Calculated properties

Calculations on RbNaRe2O8 (C2/m) with hybrid DFT (HSE06) yield a calculated direct gap Eg^dir of 5.87 eV, a calculated band-gap energy (incl. SOC) of 5.81 eV and a calculated smallest same-k valence-to-conduction gap with SOC of 5.83 eV.